Crystal	Symmetry	Case	Theory	Remark	Substitutional energy [eV]
CoSn2	I4/mcm	gold atom occupying a cobalt lattice site, 1 out of 8	PBEsol	-	0.46
C11b Cr2Al	-	germanium atom occupying an aluminum lattice site, 1 out of 9	PBEsol	-	0.02
hexagonal close-packed Ru	-	arsenic on a lattice site, 1 out of 36	HSE06	-	0.49
RuPdGaAl	F-43m	tin atom occupying a gallium lattice site, 1 out of 8	OFR2	doubtful: it includes the strain energy of another functional's geometry	1.26
Zr5Pb3Sn	P63/mcm	indium atom occupying a tin lattice site, 1 out of 4	PBEsol	-	0.54
Mg4Au3Cu	R-3m	platinum atom occupying a gold lattice site (14-fold site), 1 out of 12	WC	doubtful: it includes the strain energy of another functional's geometry	-0.52
LaFe5Al7	C2	lead atom occupying an aluminum lattice site (next to 7 Al, 6 Fe and 1 La), 1 out of 14	HSE06	doubtful: it includes the strain energy of another functional's geometry	0.96
Ir5Al	Cmmm	iron atom occupying an iridium lattice site (site 1 of 3), 1 out of 30	PET-OMat-S (machine-learned potential)	-	0.23
Ti2TaSi6	C222	V substituting for Ta, 1 in 4	r2SCAN+SOC	doubtful: it includes the strain energy of another functional's geometry	0.20
naquite (FeSi)	-	ruthenium atom occupying a silicon lattice site, 1 out of 16	r2SCAN	doubtful: the cells may be in different spin or electronic states, so their differences needn't come from the stated change	1.78
SrSn5Te6	C2/m	gallium atom occupying a tin lattice site (site 3 of 3), 1 out of 15	optB88-vdW	doubtful: it includes the strain energy of another functional's geometry	0.17
delta′-NbN	P63/mmc	indium atom occupying a niobium lattice site, 1 out of 18	HSE06	doubtful: it includes the strain energy of another functional's geometry	5.44
HfCuSn	P63mc	zirconium atom occupying a hafnium lattice site, 1 out of 12	HSE06	-	-0.42
Nb14MoRh	P4/mmm	W substituting for Nb (site 1 of 5), 1 in 28	PBEsol	-	-0.05
Mg3CdZn2S6	R3m	chlorine atom occupying a sulfur lattice site (site 5 of 6), 1 out of 18	LDA	doubtful: it includes the strain energy of another functional's geometry	0.91
RhSi3As2	P1	platinum atom occupying a rhodium lattice site (site 2 of 2), 1 out of 6	optB86b-vdW	doubtful: it includes the strain energy of another functional's geometry	0.29
ordered Sn0.5Si0.5C	R3m	aluminum atom occupying a tin lattice site, 1 out of 7	PET-OMat-S (machine-learned potential)	-	-1.53
NiGa2O4	I41/amd	titanium atom occupying a gallium lattice site, 1 out of 8	r2SCAN	doubtful: it includes the strain energy of another functional's geometry	-3.20
Y6Te3Se2	C2/m	sulfur atom occupying a selenium lattice site, 1 out of 6	r2SCAN+SOC	doubtful: it includes the strain energy of another functional's geometry	-0.46
chalcopyrite CdGeP2	-	tin atom occupying a phosphorus lattice site, 1 out of 16	GAM	doubtful: it includes the strain energy of another functional's geometry	1.62
B2 RhAl	-	germanium atom occupying a rhodium lattice site, 1 out of 32	r2SCAN	doubtful	3.98
Fe4Co2SnSi	P-4m2	ruthenium atom occupying an iron lattice site (13-fold site), 1 out of 16	OFR2	doubtful: it includes the strain energy of another functional's geometry	-0.06
CaLa2CSn	P2/m	silicon atom occupying a tin lattice site, 1 out of 6	HSE06	doubtful: it includes the strain energy of another functional's geometry	1.18
TiW7	Im-3m	zirconium atom occupying a titanium lattice site, 1 out of 4	HSE06	-	0.95
Cd2HgSeTe2	Cmc21	bismuth atom occupying a selenium lattice site, 1 out of 6	AM05	doubtful: it includes the strain energy of another functional's geometry	1.96
Mg2ZrTiN4	P2/m	silicon atom occupying a nitrogen lattice site (next to 3 Mg, 1 Ti and 2 Zr), 1 out of 16	LDA	doubtful: it includes the strain energy of another functional's geometry	7.39
Ca2RhAl3	R-3m	strontium atom occupying a calcium lattice site, 1 out of 8	r2SCAN+SOC	-	0.59
CaZr2TeO8	Cmmm	barium atom occupying a calcium lattice site, 1 out of 4	optB88-vdW	doubtful: it includes the strain energy of another functional's geometry	2.39
Mg3Cd2HgS6	P3m1	gold atom occupying a mercury lattice site, 1 out of 4	PBEsol	-	1.21
TiAl2	I41/amd	silver atom occupying an aluminum lattice site (next to 8 Al and 4 Ti), 1 out of 16	optPBE-vdW	doubtful: it includes the strain energy of another functional's geometry	0.58
Ga3AlSiO8	Cm	fluorine atom occupying an oxygen lattice site (site 2 of 8), 1 out of 16	PBEsol	-	1.59
ordered Sn0.25Ge0.75O2	C2	bismuth atom occupying a germanium lattice site (site 2 of 2), 1 out of 6	PET-OMat-S+D3(BJ) (machine-learned potential)	-	3.29